First-principles data

* Fr₂AsOF₅ (I4mm), under uniaxial strain of -0.8% in the [110] direction: r2SCAN meta-GGA conduction-band effective mass 0.66 m_e
* indium thallium chloride InTlCl₆ (R3̄): DFT-LDA (remark: doubtful: it includes the strain energy of another functional's geometry) ΔHf -1.05 eV/atom
* vanadium molybdenum carbide V₂MoC₂ (Cmc2₁): SevenNet-l3i5 (machine-learned potential) (remark: without LO-TO splitting) top zone-centre optical mode 680 1/cm
* Ti-Co-Al compound TiCo₆Al₆ (Immm), biaxial ε∥ = -2%, (001) plane: DFT (PBEsol) average DOS within approximately ±0.4 eV of the Fermi level 1.087 states/eV per atom, spin polarisation near the Fermi level -23.31 %, highest spin magnetic moment among all atomic sites 0.391 μB, total energy per atom referenced to zero strain 9.171 meV per atom, mean biaxial stress (tension positive) -6.442 GPa
* C₄H₁₂F₄O₂Se₂Sn₂ (P1̄), at 2 GPa: DD-r2SCANH calculated direct band gap 6.275 eV
* TaWS₂Se₂ (Pm): HSE06+D3(BJ) calculated band gap 0.00 eV
* spinel ZnGa₂O₄ (Fd3̄m): r2SCAN meta-GGA V/N 10.4 Å^3/atom
* TaNbCo4Al2 (P4/mmm): OFR2 average DOS within approximately ±0.2 eV of the Fermi level 0.238 states/eV per atom, spin polarisation near the Fermi level 99.93 %, highest spin magnetic moment among all atomic sites 1.050 μB